{"compound": "Be3CdZn3S7", "space_group": "R3m", "method": "r2SCAN", "formation enthalpy [eV/atom]": -0.98}
{"compound": "Fe3Pt2Ni5", "space_group": "P4/mmm", "method": "PBEsol", "formation enthalpy [eV/atom]": -0.04}
{"compound": "trigonal SrRh2S6", "space_group": "P-31m", "method": "r²SCAN-L", "formation enthalpy [eV/atom]": -0.61}
{"compound": "AgAu3Bi4O8", "space_group": "Imm2", "method": "MACE-MPA-0 (machine-learned potential)", "formation enthalpy [eV/atom]": -0.87}
{"compound": "orthorhombic CoNi5", "space_group": "Amm2", "method": "PET-OMat-S (machine-learned potential)", "formation enthalpy [eV/atom]": 0.01}
{"compound": "triclinic Cd2ZnC10N4O8H14Cl4", "space_group": "P-1", "method": "BEEF-vdW", "formation enthalpy [eV/atom]": -0.64}
{"compound": "3R-AgScO2", "method": "HSE06", "formation enthalpy [eV/atom]": -2.40}
{"compound": "rhombohedral TaZr3SnO10", "space_group": "R3m", "method": "MACE-MPA-0 (machine-learned potential)", "formation enthalpy [eV/atom]": -2.96}